DFT results

2H-NbS$_2$, 2D sheet, layer number N = 1 / r²SCAN+D3(BJ) / average nearest-neighbor distance 2.476 angstrom / z$_{max}$ − z$_{min}$ of the atomic positions 3.106 angstrom / unit cell dimension a 3.340 angstrom